Computed values

LaPd2In2(013) (P21/m, No. 11) by r2SCAN -> work function 3.63 eV
tetragonal BaO2 (I4/mmm), (001) surface, against: CdTe by r²SCAN+rVV10 -> semilocal ionisation energy 4.67 eV, semilocal electron affinity 2.02 eV